DFT results

single antimony solute atom on a substitutional site 3.8 Å below the (100) surface of iridium; rev-vdW-DF2 (remark: this method missed its lab check on pure metals; the real surface reconstructs, unlike this one); substitution energy (Sb taken from gaseous SbH3 minus 3/2 H2, Ir returned to solid Ir) -0.13 eV
In-Zn-O in the amorphous phase (In:Zn at. ratio 1:1), In atom (bonded to 6 O; 2.82 Å from the defect) at interstitial H (charge -1; as a hydroxyl; nearest metals Zn at 2.5 Å, In at 2.6 Å, In at 2.7 Å, Zn at 2.8 Å and In at 2.8 Å); r²SCAN (remark: not checked against measurements; a learned potential made the glass; it may ionize in a larger cell; metals trap two of the electrons, and in HSE06 such forms are almost never as stable as charge +1; includes a lasting rearrangement of the glass; without the cell's charged background, about 0.2 eV higher per unit of positive charge; with the core hole its sign may differ); initial-state In 1s binding-energy shift (relative to its element's mean in the defect-free film) -0.03 eV; initial-state In 1s binding-energy shift (relative to the same atom without the defect) -0.07 eV
the gas-phase ion-pair formation e⁻ + InCl2(NH3) → InCl(NH3)⁺ + Cl⁻ + e⁻; CCSD(T)//ωB97X-D3(BJ) (remark: not checked against measurements); thermochemical threshold energy at 0 K 6.92 eV
α-SiO2(0001) (quartz, bare siloxane termination + 3.5 adsorbed HF per nm²), 1.44 nm^2 surface supercell; HSE06//r2SCAN+rVV10 (remark: a rebuilt layer, which a real surface needn't reach); highest occupied level of the slab's upper half (relative to vacuum) -9.30 eV; lowest unoccupied level of the slab's upper half (relative to vacuum) -1.68 eV